DFT results

With WC, we obtain for TaNbRu6 in P4/mmm a calculated bandgap energy of 0.00 eV.
With DFT-PBEsol, we obtain for ordered ZnSe0.5Te0.5 in P-4m2, No. 115 a ρ_calc of 5.599 g/cm^3, a mean nearest-neighbour (NN) spacing of 2.504 Å, a unit-cell parameter a of 4.142 Å, a c-axis lattice parameter of 5.830 Å and a mean distance between the zinc site and the 4 closest atoms of 2.534 Å.
Calculations on Cu2SnPd in P-6m2, No. 187 with DFT-PBE yield a lowest zone-centre optic mode frequency (negative when imaginary) of 72.11 cm-1.
With DFT-PBE, we obtain for ZrTiN2 in P-3m1 (on the lattice of ZrMoN2) an average DOS within approximately ±0.2 eV of the Fermi level of 0.543 states/eV per atom.
In experiments on unstrained SiC (4H, P63mc), the band gap is 3.26 eV (below 5 K). With HSE06@PBE, we obtain for 4H-SiC in P63mc (-0.5% biaxial strain in the (0001) plane) a calculated bandgap energy of 3.15 eV.
With DFT-PBEsol, we obtain for In2AlGaO6 in R3, No. 146 (+1.6% biaxial strain in the (0001) plane) a unit-cell parameter a of 5.316 Å, a c-axis lattice parameter of 13.56 Å, a ρ_calc of 6.339 g/cm^3, a mean nearest-neighbour (NN) spacing of 1.991 Å, a min. Ga–1NN distance of 1.990 Å and a longest Ga–neighbour distance in the first coordination sphere of 2.100 Å.
Calculations on ordered Sc0.5In0.5N in R-3m, No. 166 (-4.5% uniaxial strain along [0001]) with DFT-r2SCAN yield a cell volume per atom of 11.7 Å^3/atom.
With DFT-PBE, we obtain for GeCO4 in P4/nbm a cell volume per atom of 7.9 Å^3/atom.